Calculated properties

rVV10 gives a Si atom occupying a Bi lattice site (SiBi) in hexagonal Bi2Ge3O9 (P6_3/m) (substitution level 1/4) a net magnetic moment of the simulation cell (spin only) of 1 μ_B and a maximum local spin moment of 0.164 μ_B.
rVV10 predicts that a Sb atom occupying a Se lattice site (SbSe) (site 4 of 5) in trigonal zirconium platinum selenide Zr2Pt3Se10 (P-3m1) (substitution level 1/30) has a density of electronic states g(E) within roughly 0.4 eV on either side of the Fermi level of 0.237 states/eV per atom.
PBEsol predicts that cubic barium chromium niobium oxide Ba2CrNbO6 (Fm-3m) (remark: not the ground state) has a K_0 of 174 GPa.
r2SCAN predicts that a Sn atom occupying a Bi lattice site (SnBi) in anti-ThCr2Si2-type BiLa2O2 (substitution level 1/5) has a length of lattice vector a of 4.063 Å, a c-axis length of 14.38 Å, an average nearest-neighbor distance at the 20-coordinate dopant site of 3.939 Å and a ΔV/V (per-atom volumes) of 0.322 %.
r2SCAN predicts that Ti8Mo4Ni3Rh (Pm-3m) has a volume per atom of 15 Å³ per atom.
PBEsol predicts that a neutral vacancy on the Pu sublattice (VPu) in cubic Laves phase PuRh2 (in the plutonium-rich limit, using a cell of 24 atoms) has a defect formation enthalpy ΔH_f of 3.4 eV.
r2SCAN gives tetragonal Nb-In compound Nb3In(110) (P4/mmm) (d_slab = 12.0 Å) a density of electronic states g(E) within roughly 0.2 eV on either side of the Fermi level of 0.823 states/eV per atom.
PBEsol gives tetragonal ordered ZnS0.25Te0.75(100) (I-42m) (d_slab = 11.8 Å) a calculated smallest valence-to-conduction band gap at the same k-point of 0.885 eV.
PET-OMat-S (machine-learned potential) gives tetragonal ordered Hf0.5Zr0.5Pt (P4mm) a single-crystal elastic constant C44 of 28.51 GPa, a Voigt-Reuss-Hill Poisson ratio ν_VRH of 0.365, a speed of sound (longitudinal, polycrystalline) of 3.680 km s⁻¹, a speed of sound (shear waves, polycrystal) of 1.699 km s⁻¹ and a Θ_D (elastic) of 212.6 K.
MACE-MPA-0 (machine-learned potential) gives tetragonal W-Mo-Cr compound WMoCr(100) (P4/nmm) (d_slab = 9.1 Å) a surface energy of 3.3 J m⁻².
SevenNet-0 (machine-learned potential) predicts that a Si atom occupying an Al lattice site (SiAl) in trigonal Y-Rh-In-Al compound Y3RhIn2Al3 (P31m) (substitution level 1/9) has an energy of substitution of 0.1 eV.
revTPSS gives pyrite-type palladium diselenide (remark: doubtful: it includes the strain energy of another functional's geometry) a formation energy per atom of -0.2 eV/atom.
r²SCAN+SOC gives triclinic hafnium zirconium zinc nitride Hf2Zr16Zn3N3 (P-1) (dopants on mutually distant sites) a density of electronic states g(E) within roughly 0.4 eV on either side of the Fermi level of 0.760 states/eV per atom.
vdW-DF2 gives Sc substituting for Zn (site 1 of 8) in ZnS (P3m1) (1 in 24) (remark: doubtful: the moment doesn't fit the electron count, so bands are partly filled on this k-mesh) a net magnetic moment of the simulation cell (spin only) of 0.873 μ_B and a maximum local spin moment of 0.535 μ_B.
PBEsol predicts that a neutral vacancy on the Hf sublattice (v_Hf) in a sheet of HfS2Se2V (36-site supercell) has a density of electronic states g(E) within roughly 0.4 eV on either side of the Fermi level of 0.392 states/eV per atom, a spin polarization near E_F of 4.27 %, a net magnetic moment of the simulation cell (spin only) of 0.254 μ_B and a maximum local spin moment of 0.226 μ_B.
EAM (force field) predicts that orthorhombic Fe-Co-Pt compound FeCoPt(100) (Imm2) (d_slab = 5.3 Å) has a surface energy of 2.7 J m⁻².